crystal & system & method & remark & result \\
\hline
S at the coincidence interface of Ir(111) with Ta-terminated WC-type TaN(0001) & one solute atom per 1.02 nm², matched at 16:13 surface cells, rotated by 13.9°, TaN strained by 2.7% and 2.7% & PBEsol & not checked against measurements; an idealized interface, with no sites tried inside the TaN & segregation energy at the preferred site with respect to the substitutional position in bulk Ir (negative = exothermic) -1.23 eV \\
Ge at the Σ11 (113)[1-10] symmetric tilt grain boundary in fcc Ir & substituting for Ir 2.3 Å from the boundary plane, one solute atom per 0.86 nm² & r2SCAN & this method missed its lab check & energy of the segregated solute minus that of the solute on a substitutional site in bulk Ir 0.03 eV \\